Calculated properties

Compound, Symmetry, Case, Theory, Result
La2AuSb4, P-4m2, -, r²SCAN+rVV10, N_5d(EF) of La in states/(eV·La atom) 0.28; N_4f(EF) of La in states/(eV·La atom) 0.10; N_5d(EF) of Au in states/(eV·Au atom) 0.13; N_5s(EF) of Sb in states/(eV·Sb atom) 0.028; N_5p(EF) of Sb in states/(eV·Sb atom) 0.46
Mg2Co5B4, Fmmm, -, DFT (r2SCAN), magnetic moment per atom 0.1 μB per atom
KTe2I8, C2/m, -, r²SCAN+rVV10, mean atomic volume 42 Å³ per atom
Na3Li2AlSi2O8, Cmce, -, hybrid DFT (HSE06), calculated electronic band gap 6.0 eV
HfRuPtAl, I-4m2, ruthenium-99 Mössbauer spectra, DFT (r2SCAN), Ru IS vs. Ru metal -0.36 mm/s; signed quadrupole coupling constant (QCC) of Ru 0.15 mm/s; main component Vzz of the EFG tensor at Ru 1.87 ×10²¹ V/m²; EFG asymmetry (Ru) 0.00
ScTi5Zn6, C2/m, -, DFT (r2SCAN), n(Sc 3d) per atom summed over filled states 2.3; occupied Sc 3d band centre relative to EF -1.74 eV; n(Ti 3d) per atom summed over filled states 3.2; occupied Ti 3d band centre relative to EF -1.45 eV; n(Zn 3d) per atom summed over filled states 9.9; occupied Zn 3d band centre relative to EF -7.33 eV
Hf2ZrCo2Pd2As4, Pm, -, DFT (r2SCAN), n(Pd 4d) per atom summed over filled states 9.2; occupied Pd 4d band centre relative to EF -3.60 eV; n(As 4s) per atom summed over filled states 1.5; occupied As 4s band centre relative to EF -12.20 eV; n(As 4p) per atom summed over filled states 3.7; occupied As 4p band centre relative to EF -4.33 eV
YbCu4Cd, F-43m, -, DFT (r2SCAN), n(Cd 4d) per atom summed over filled states 9.9; occupied Cd 4d band centre relative to EF -9.13 eV
Pb2TeO6, P-31c, -, DFT (r2SCAN), formation enthalpy -1.1 eV/atom
Sc5Zr4, I4/mmm, -, DFT (r2SCAN), mean Bader basin volume V_Bader of Sc 16.2 Å3; mean Bader basin volume V_Bader of Zr 33.7 Å3
Na2CuAuTe2, P-6m2, -, r²SCAN+rVV10, interband ε2 at 0.5 eV 7.7; interband ε2 at 0.75 eV 4.6; interband ε2 at 1 eV 3.5; interband ε2 at 1.25 eV 3.7; interband ε2 at 1.5 eV 4.2; interband ε2 at 2 eV 3.3
SrRh2Si9, C2/c, -, DFT (r2SCAN), hull distance 50 meV atom⁻¹; cohesive energy of the solid 4.92 eV/atom; mass density 4.42 g/cm³